First-principles data

We ran r2SCAN+rVV10 on LuGaO3 in P63cm and found that its maximum thickness-extensional electromechanical coupling k_t² is 0.0 %, its maximum longitudinal piezoelectric strain coefficient is 0.361 pC/N, its largest e33 over all crystal orientations is 0.10 C/m2, its highest e31,f of a substrate-clamped film is 0.11 C/m2, its g33,max is 3.5 mV m/N and its max. harvester FoM e31,f²/ε is 0.1 GPa. We ran linear response in r2SCAN on Nb2NiSi2 in Immm and found that its dimensionless e-ph coupling constant is 0.17. When a Li3YMg4(321) slab in Im-3m is calculated with DFT (r2SCAN), the E_surf is 0.61 J m⁻². We ran DFT (r2SCAN) on the (221) surface of TiRh3 in Pm-3m and found that its vacuum work function is 4.40 eV. When CaCdZn2S4 in I-42m is calculated with a fit to the RPA's screening (on r2SCAN's bands), the inverse screening length is 1.23 Å⁻¹. We ran Boltzmann equation in r2SCAN, with In's mass set to 27 on hexagonal GdInO3 (temperature: 300, mass of: In, mass: 27.0) (remark: without scattering by spins) and found that its b-axis lattice thermal conductivity at 300 K (BTE, r2SCAN) with the atomic mass of one element changed is 11.96 W/(m·K) and its c-axis lattice thermal conductivity at 300 K from the Boltzmann transport equation in r2SCAN with the atomic mass of one element altered is 11.72 W/(m·K). We ran DFT (r2SCAN) on ordered Hf0.75Ti0.25C in R-3m and found that its bulk elastic modulus is 246 GPa. When a pyrochlore Y2Hf2O7(331) slab in Fd-3m is calculated with r2SCAN+rVV10, the E_surf is 1.50 J m⁻². We ran Boltzmann equation in r2SCAN+U on K4Fe3F12 in R-3m and found that its mean relative phonon linewidth at 300 K (BTE, r2SCAN+U) is 10.2 %. When PtSeO4 in C2/c is calculated with hybrid DFT (HSE06), the calculated energy band gap is 3.31 eV. When IrCuAl2 in Cmme is calculated with DFT (r2SCAN), the calculated energy band gap is 0.00 eV. When Pd3Zn in P4/mmm is calculated with DFT (r2SCAN), the ΔEf is -0.35 eV per atom. When a Zr3SiO8(112) slab in I-42m is calculated with DFT (LDA), the E_surf is 1.68 J m⁻². When orthorhombic CaHfO3 is calculated with Boltzmann equation in r2SCAN, the relative coherence contribution to the lattice thermal conductivity at 300 K (BTE, r2SCAN) is 10.00 %, the lattice thermal conductivity anisotropy ratio κ_max/κ_min at 300 K (BTE, r2SCAN) is 1.17, the lowest principal lattice thermal conductivity at 300 K from the phonon Boltzmann equation with r2SCAN force constants is 4.47 W/(m·K), the average relative linewidth ⟨Γ/ω⟩ at 300 K from the r2SCAN phonon Boltzmann equation is 2.30 % and the average lattice thermal conductivity at 300 K (r2SCAN) is 4.9 W/(m·K). We ran r2SCAN+rVV10 on Ga2BiAs in I-42d and found that its density is 6.60 g/cc, its ΔE vs. competing phases is 33 meV/atom, its energy of cohesion is 3.10 eV per atom and its D(EF) is 0.00 per eV per atom. We ran DFT (r2SCAN) on K5(CN2)3 in Im-3m and found that its ΔEf is -0.47 eV per atom.